Calculated properties

At the DFT (r2SCAN) level, ZrTi2O [Cmmm] shows a density of states within about 0.2 eV of the Fermi level of 0.567 states/eV per atom, a mean Fermi velocity of 3.146 10⁵ m/s, a Drude plasma energy (mean over directions) of 3.636 eV and a resistivity times mean free path, ρλ (mean over directions) of 14.88 10⁻¹⁶ Ω m².
According to DD-RSH-CAM, BeZnSeTe [P3m1] has a theoretical smallest direct gap of 2.613 eV.
According to MACE-MPA-0 (machine-learned potential), TiMo3Si2C6 [P3m1, No. 156] (-0.75% uniaxial strain along [0001]) has a volume of 12 Å³ per atom.
According to DFT-PBEsol, NaLi2BiBr6 [R-3, No. 148] (+2.25% biaxial strain in the (0001) plane) has a lowest optical phonon at the zone centre (negative if imaginary) of 45.00 cm⁻¹, a mean electronic relative permittivity of 3.765, a long-wavelength refractive index (mean over directions) of 1.940 and a birefringence (extraordinary less ordinary index) of -0.218.
At the DFT (LDA) level, Ta2RuAl3 [R-3m] shows a density of states within about 0.2 eV of the Fermi level of 0.764 states/eV per atom.
At the rigid-ion Morse (force field) level, TiGeO4 [I-4m2, No. 119] (-2.4% biaxial strain in the (110) plane) shows a volume of 10 Å³ per atom.
At the TM level, A15 Nb3Ge (+1.5% uniaxial strain along [110]) shows a density of states within about 0.2 eV of the Fermi level of 1.346 states/eV per atom, an energy relative to the unstrained cell of 1.079 meV/atom and a uniaxial stress, positive in tension of 2.366 GPa.
According to RPA@r²SCAN, As5P3 [P3m1, No. 156] has a formation energy of 0.0 eV per atom.
At the HSE06+D3(BJ) level, Lu2IClBr4 [P1, No. 1] (remark: doubtful) shows a hole mass (harmonic mean over directions) of 1.137 m_e.
At the hybrid DFT (HSE06) level, ScAgZn2 [F-43m, No. 216] shows a theoretical band gap of 0.0 eV.
At the SevenNet-l3i5 (machine-learned potential) level, Hf4CoAg [P4/mmm, No. 123] shows a formation energy of -0.2 eV per atom.
According to DFT (r2SCAN), Pd2In3 [P-3m1] (+2.4% uniaxial strain along [0001]) has a density of 9.184 g/cm³, a mean distance to the nearest neighbour of 2.772 Å, a longest distance from In to its first shell of neighbours of 3.303 Å and a mean transverse strain of -0.727 %.
At the hybrid DFT (HSE06) level, YAlCO [P6_3mc, No. 186] shows a theoretical smallest direct gap of 3.111 eV.
At the DFT (r2SCAN) level, IrRhCu2 [P4mm, No. 99] shows a resistivity at 300 K of 15 μΩ cm.
According to PET-OMat-S (machine-learned potential), wurtzite-derived Mg2SbN3 (-2.4% uniaxial strain along [001]) has a volume of 14 Å³ per atom.
According to DFT-PBEsol, MgAg2SnTe4 [I-4] has a volume of 33 Å³ per atom.
According to r²SCAN+rVV10, CaBeZn2O4 [I-42m, No. 121] (remark: doubtful: it relaxed to a cell whose proportions differ from the given one's by over 8%) has a mean electron effective mass of 0.32 electron masses.
According to hybrid DFT (HSE06), CaSb2HfO6 [R3, No. 146] has a theoretical smallest direct gap of 4.551 eV.
At the DFT (r2SCAN) level, Hf3Al2B4 [R32] (-0.8% uniaxial strain along [1-100]) shows a volume of 12 Å³ per atom.
At the optB88-vdW level, Nb3CN2 [Amm2] (remark: doubtful: it includes the strain energy of another functional's geometry) shows a formation energy of -0.9 eV per atom.
According to TPSSh, Na2LiTaS4 [P-42m, No. 111] (+2% uniaxial strain along [100]) has a theoretical smallest direct gap of 4.147 eV.
According to PET-MAD-S 1.6 (machine-learned potential), LaAuGa2 [R-3m] has an elastic constant C44 of 42.16 GPa, a Poisson's ratio (Hill average) of 0.292, a longitudinal speed of sound in a polycrystal of 3.784 km/s, a transverse speed of sound in a polycrystal of 2.049 km/s and an elastic Debye temperature of 242.8 K.
According to hybrid DFT (HSE06), Ga3BAs4 [P-4m2] has a theoretical band gap of 1.2 eV.
At the GW (G0W0@HSE06) level, AuAlSe2 [I-42d, No. 122] (on the lattice of AgAlSe2) shows a theoretical band gap of 1.3 eV.
At the r²SCAN+D3(BJ)-ATM level, BiGaO3 [Cm, No. 8] shows a formation energy of -1.7 eV per atom.
At the HSE06+D3(BJ) level, In3GaSe3S [Cm, No. 8] (at 6 GPa) shows a theoretical band gap of 1.5 eV.
At the DFT-PBEsol level, Y3Ru2Zn [P4/mmm] shows a volume of 20 Å³ per atom.
According to DFT (r2SCAN), BaSrPd2Ga2 [P-3m1, No. 164] has a density of states within about 0.2 eV of the Fermi level of 0.641 states/eV per atom, a Drude plasma energy (mean over directions) of 4.430 eV, a Drude plasma energy (in the basal plane) of 5.078 eV, a resistivity times mean free path, ρλ (mean over directions) of 15.67 10⁻¹⁶ Ω m², a resistivity times mean free path, ρλ (in the basal plane) of 12.57 10⁻¹⁶ Ω m² and a resistivity times mean free path, ρλ (along c) of 30.89 10⁻¹⁶ Ω m².
At the DFT-PBEsol level, Cu4Co4Pt2MnNi [I4/mmm, No. 139] shows a net magnetic moment of 1.0 μB per atom.
At the PBEsol+D3(BJ) level, Al2BP2As [I-4m2, No. 119] (-1% uniaxial strain along [100]) shows a uniaxial stress, positive in tension of -1.591 GPa.
According to MACE-MPA-0 (machine-learned potential), Zr5NbC2N4 [Amm2, No. 38] has a bulk modulus of 211 GPa.
According to DFT (r2SCAN), Rb2Zn2OSe2 [C2/m, No. 12] has a shortest distance from O to its first shell of neighbours of 1.889 Å and a longest distance from O to its first shell of neighbours of 1.889 Å.